Task: estimate the DFT (PBE) result for trigonal Hg3 S2 Te1(11-20) surface (space group P3m1, trigonal) (8.8 Å film).
Answer: surface energy 0.06 J/m²

Q: What does DFT (PBE) give for orthorhombic Ag1 Cl5 Na4(100) surface (space group Immm, orthorhombic) (6.0 Å film)?
A: The surface energy is 0.32 J/m².

Q: What does rigid-ion Morse (force field) give for tetragonal Ca4 O5 Zn1(110) surface (space group I4/m, tetragonal) (15.9 Å film)?
A: The surface energy is 1.25 J/m².

Task: estimate the r2SCAN meta-GGA result for cotunnite-type strontium hydride(001) surface (space group Pnma, orthorhombic) (7.2 Å film).
Answer: surface energy 0.60 J/m²

Q: What does DFT (PBE) give for B1 tantalum carbide(110) surface (11.1 Å film)?
A: The surface energy is 3.22 J/m².
As measured, TaC (phase not stated) has a mean surface energy of 1.29 J/m² (1373 K).

Task: estimate the SevenNet-l3i5 (machine-learned potential) result for monoclinic hafnia(001) surface (7.8 Å film).
Answer: surface energy 1.22 J/m²

Q: What does DFT (PBE) give for alpha-cristobalite germania(001) surface (space group P4_12_12, tetragonal) (9.1 Å film)?
A: The surface energy is 1.36 J/m².

Q: What does DFT (PBEsol) give for the (11-20) surface of InAl2P2As (space group P3m1) (6.0 Å film)?
A: The surface energy is 0.84 J/m².

Task: estimate the DFT (PBE) result for the (11-20) surface of K2CdZnBi2 (space group P-6m2) (9.6 Å film) (remark: doubtful: it includes the strain energy of another functional's geometry).
Answer: surface energy 0.29 J/m²

Q: What does DFT (PBEsol) give for CrB-type strontium monosilicide(001) surface (8.1 Å film) (remark: doubtful: it includes the strain energy of another functional's geometry)?
A: The surface energy is 0.85 J/m².

Task: estimate the revPBE+D3 result for rhombohedral ordered Cd0.4Zn0.6S0.8Te0.2(11-20) surface (space group R3m, rhombohedral) (8.1 Å film) (remark: doubtful: it includes the strain energy of another functional's geometry).
Answer: surface energy 0.46 J/m²

Q: What does LDA (VWN) give for the (11-20) surface of TaN (space group P-6m2) (4.4 Å film) (remark: doubtful: it includes the strain energy of another functional's geometry)?
A: The surface energy is 3.71 J/m².

Q: What does DFT (PBE) give for the (110) surface of zinc-blende BP (space group F-43m) (9.6 Å film) (remark: doubtful: it includes the strain energy of another functional's geometry)?
A: The surface energy is 1.98 J/m².

Task: estimate the PET-OMAD-S (machine-learned potential) result for tetragonal Al3 As2 Bi1(100) surface (space group I-4m2, tetragonal) (6.2 Å film).
Answer: surface energy 0.62 J/m²

Task: estimate the MS2 result for monoclinic ordered In0.75Ga0.25P0.5As0.5(010) surface (space group Cm, monoclinic) (10.4 Å film) (remark: doubtful: it includes the strain energy of another functional's geometry).
Answer: surface energy 0.64 J/m²

Task: estimate the r2SCAN meta-GGA result for the (100) surface of RuP (space group Pnma) (5.5 Å film) (remark: doubtful: it includes the strain energy of another functional's geometry).
Answer: surface energy 2.36 J/m²